DFT results

Q: What does optB88-vdW//rev-vdW-DF2 give for the reaction BH3* → BH2* + H* on Ir(111) precovered with 1.9 hfac per nm² (1.61 nm² cell, hfac: hexafluoroacetylacetonate) (remark: the same calculation in rev-vdW-DF2 missed its lab check on clean surfaces' barriers; no saddle was found on the path; the clean surface's cell may differ in width; the clean surface's value is doubtful)?
A: The shift in the gas-referenced energy maximum of the proposed path relative to the clean surface is 0.28 eV.